First-principles data

1. VRu3 (P63/mmc), (10-10) surface, 9.3 Å film: DFT (r2SCAN) surface energy γ 2.51 J m⁻²
2. rhombohedral ordered Cd0.2Hg0.4Zn0.4S(11-20) (R3m, no. 160), 4.0 Å film: hybrid DFT (HSE06) electron affinity χ 3.57 eV
3. monoclinic Bi6AuPt (C2/m, no. 12), neutral Pt vacancy defect (v_Pt), 32-atom cell, from the pure elements: DFT (PBEsol) (remark: doubtful) ΔEf 0.88 eV
4. monoclinic CuBSSe (Cc, no. 9), Sb-for-S substitution (Sb_S), 1 in 10: DFT (r2SCAN) total spin moment per cell 1 Bohr magnetons, maximum local spin moment 0.122 Bohr magnetons
5. rhombohedral Hf4C3S (R-3m, no. 166), neutral interstitial O (O_i), 32-atom cell: DFT (r2SCAN) maximum host-atom displacement 0.350 angstrom
6. orthorhombic Mo5NbTi (Fmm2, no. 42), Cr-for-Mo substitution (Cr_Mo) (site 4 of 5), 20% Cr: HLE17 density of states within about 0.4 eV of the Fermi energy 1.014 states/eV per atom
7. tetragonal K4OBr2(100) (I4/mmm, no. 139), 10.2 Å film: r2SCAN+D4 theoretical Eg^dir 1.467 eV
8. monoclinic CoCeC2(010) (Cc, no. 9), 5.2 Å film: hybrid DFT (HSE06) theoretical VBM–CBM gap 0.66 eV
9. trigonal In3PAs2 (P-3m1, no. 164), neutral P vacancy defect (v_P), 24-atom cell, from the pure elements: hybrid DFT (HSE06) (remark: doubtful: it includes the strain energy of another functional's geometry) ΔEf 0.18 eV
10. tetragonal MnTa4Si(101) (P4/mcc, no. 124), 3.9 Å film: DFT-LDA (remark: doubtful: it includes the strain energy of another functional's geometry) surface energy γ 3.02 J m⁻²
11. tetragonal MnCuYGe2 (I-4m2, no. 119), neutral Cu vacancy defect (v_Cu), 25-atom cell: HSE12s density of states within about 0.4 eV of the Fermi energy 0.296 states/eV per atom, degree of spin polarisation around EF -35.35 %, total spin moment per cell 21.27 Bohr magnetons, maximum local spin moment 4.265 Bohr magnetons
12. tetragonal Pt2Ta (I4/mmm, no. 139), Co-for-Pt substitution (Co_Pt), 1 in 18: hybrid DFT (HSE06) density of states within about 0.4 eV of the Fermi energy 0.263 states/eV per atom
13. hexagonal IrV2C (P63/mmc, no. 194): mTASK density of states within about 0.4 eV of the Fermi energy 0.522 states/eV per atom
14. monoclinic Zr5YN6(010) (C2/m, no. 12), 4.9 Å film: r2SCAN+SOC density of states within about 0.2 eV of the Fermi energy 0.581 states/eV per atom
15. monoclinic SnMn2Sr2O8(110) (C2/m, no. 12), 10.4 Å film: HISS theoretical VBM–CBM gap 3.56 eV
16. hexagonal VNbTa2N4 (P-6m2, no. 187), B-for-N substitution (B_N) (next to 3 Ta and 3 V), 1 in 16: DFT (r2SCAN) a 2.917 angstrom, lattice parameter c 11.27 angstrom, mean distance between the dopant and its 6 nearest neighbours 2.185 angstrom, lattice volume change on a per-atom basis 0.975 %
17. rhombohedral W2HfC2 (R-3m, no. 166), B-for-C substitution (B_C), 1 in 14: DFT (PBEsol) energy of substitution 0.23 eV
18. hexagonal Al3FeY3Si2 (P-62m, no. 189), Ga-for-Si substitution (Ga_Si), 1 in 6: hybrid DFT (HSE06) density of states within about 0.4 eV of the Fermi energy 0.322 states/eV per atom
19. tetragonal Ir2MoHg (P4/mmm, no. 123): PBEsol+DMFT theoretical VBM–CBM gap 0.00 eV
20. 3R-indium monoselenide, Pd-for-Se substitution (Pd_Se) (site 1 of 2), 7.14% Pd: r2SCAN+rVV10 a 3.995 angstrom, lattice parameter c 24.38 angstrom, mean distance between the dopant and its 3 nearest neighbours 2.656 angstrom, lattice volume change on a per-atom basis -4.628 %
21. hexagonal Bi2Si3O9 (P63/m, no. 176), Na-for-Bi substitution (Na_Bi), 1 in 4: DFT (r2SCAN) a 6.701 angstrom, lattice parameter c 9.860 angstrom, mean distance between the dopant and its 3 nearest neighbours 2.548 angstrom, lattice volume change on a per-atom basis -0.593 %
22. Cd2TeSe (P-4m2): DFT (PBEsol) average electron effective mass 0.05 m_e
23. trigonal W2Nb (P-3m1, no. 164), neutral W-on-Nb antisite (W_Nb), 36-atom cell, Nb-rich: DFT (r2SCAN) ΔEf 0.17 eV
24. tetragonal BiBaLi (P4/nmm, no. 129): DFT (PBEsol) a 4.978 angstrom, lattice parameter c 7.622 angstrom, crystal density 6.211 g cm⁻³, average distance from each atom to its closest neighbor 3.126 angstrom, shortest interatomic distance 2.966 angstrom
25. hexagonal AlY6Te2 (P-62m, no. 189): DFT (r2SCAN) ΔEf -0.80 eV/atom
26. SrCrF6 (R-3m), (11-20) surface, 3.6 Å film: DFT (PBEsol) electron affinity χ 6.70 eV
27. Sn2ZnY, thin (100)-oriented layer, about 9 Å thick: hybrid DFT (HSE06) theoretical VBM–CBM gap 0.00 eV
28. YScAsSe (R3m): r2SCAN+SOC density of states within about 0.4 eV of the Fermi energy 0.458 states/eV per atom
29. orthorhombic SnMgPAs (I212121, no. 24): DFT (PBEsol) theoretical max. energy gap near EF 0.858 eV, theoretical E_LUMO − E_HOMO 0.858 eV
30. tetragonal AgInTe2 (silver indium telluride) (I-42d, no. 122): DFT (r2SCAN) a 6.515 angstrom, lattice parameter c 12.84 angstrom, crystal density 5.825 g cm⁻³, average distance from each atom to its closest neighbor 2.801 angstrom, average nearest-neighbor distance around Te (CN = 4) 2.807 angstrom; vs measured: a = 6.42, c = 12.59 Å (chalcopyrite, 298 K), density = 6.12 g/cm³ (chalcopyrite, X-ray)
31. monoclinic CuLaS2 (P21/c, no. 14), As-for-S substitution (As_S) (3-fold site), 1 in 16: DFT (r2SCAN) a 6.610 angstrom, length of lattice vector b 7.334 angstrom, lattice parameter c 6.966 angstrom, mean distance between the dopant and its 3 nearest neighbours 2.432 angstrom, lattice volume change on a per-atom basis 0.745 %
32. monoclinic Cd3TeSe2 (C2, no. 5): MACE-MPA-0 (machine-learned potential) energy of mixing ΔE_mix (reference states: CdTe and CdSe, both in space group P3121) 13.86 meV/atom